Compound  System  Functional  Remark  Ground-state Bader charge of O [e]  Final-state partial charge on O from Bader analysis, including the charge of the core hole [e]
hydroxylated (1̄11) surface of monoclinic ZrO₂ with 4.5 bridging OH groups per nm²  surface O atom (bonded to H and Zr, and to Zr of the adsorbate; 0.3 Å above the adsorbate-free surface's top heavy atom) beside intact adsorbed Zr(NEtMe)4, coverage 0.75 per nm²  r²SCAN on r²SCAN+rVV10 geometries  a bond of the surface opens  -1.29  -0.83